| Formula | Space group | Functional | Remark | Result |
|---|---|---|---|---|
| triclinic Ti3MgLa4O12 | P-1, #2 | r2SCAN+U | - | rigidity modulus 79.1 GPa; Young's modulus of elasticity 204 GPa; Poisson ratio 0.29; volumetric mass density 6.11 g/cm3; B 159 GPa; universal anisotropy index A^U 0.26 |
| Ba2AcNbO6 | R-3 | r2SCAN meta-GGA | - | magnitude of C_Q(O) 0.941 MHz; max. NQR freq. (O) 0.255 MHz |
| trigonal Ni2MgYGe2 | P-3m1, #164 | r2SCAN meta-GGA | metallic, and in good metals electrons carry most of the heat | ratio of bulk to shear moduli (K/G) 1.84; longitudinal speed of sound 5.50 km/s; transverse sound velocity 3.09 km/s; Debye velocity 3.44 km/s; Debye temperature 404 K; minimum lattice thermal conductivity κ_min 1.0 W m⁻¹ K⁻¹ |
| UAsP | P4/nmm | r2SCAN meta-GGA | - | elastic constant C11 195 GPa; elastic constant C12 79.6 GPa; elastic constant C13 35.7 GPa; elastic constant C33 137 GPa; elastic constant C44 57.8 GPa; elastic constant C66 86.5 GPa |